r²SCAN gives amorphous 37La₂O₃–63TiO₂ (mol%) (remark: a learned potential made the glass) a static relative permittivity εr of 24.0.
r²SCAN gives a-As₂₉Si₁₆Sb₁₂Te₄₃ (remark: a learned potential made the glass) a static relative permittivity εr of 20.1.
r²SCAN gives amorphous 44.9Al₂O₃–39.1GeO₂–15.9ZrO₂ (mol%) (remark: a learned potential made the glass) a static relative permittivity εr of 10.1.
r²SCAN predicts that amorphous 76.3ZnO–20.6SnO₂–3.1Ga₂O₃ (mol%) (remark: a learned potential made the glass) has a static relative permittivity εr of 13.5.
r²SCAN predicts that amorphous 87TiO₂–13Nb₂O₅ (mol%) (remark: a learned potential made the glass) has a static relative permittivity εr of 30.6.
r²SCAN predicts that amorphous 55.2ZrO₂–40.6SiO₂–4.2Ta₂O₅ (mol%) (remark: a learned potential made the glass) has a static relative permittivity εr of 13.0.
r²SCAN gives amorphous Si79Sr21 oxynitride with 19% N (remark: a learned potential made the glass) a static relative permittivity εr of 7.32.
r²SCAN gives amorphous 76HfO₂–24MgO (mol%) (remark: a learned potential made the glass) a static relative permittivity εr of 17.6.